Simulation summary

We ran ωB97M-V//ωB97X-D3(BJ) on the gas-phase dissociation Ti(NMe2)(OH)⁻ → Ti(OH)⁻ + NMe2 (remark: not checked against measurements) and found that its ΔE_diss(0 K) is 3.17 eV.